Calculated properties

revTPSS gives Sc<sub>4</sub>PtAu<sub>3</sub> intermetallic [#229] a magnetization M of 0.00 Bohr magnetons per atom.
DFT-r2SCAN predicts that lithium magnesium indium silicide (LiMg<sub>4</sub>InSi) [#123] has a magnetization M of 0.00 Bohr magnetons per atom.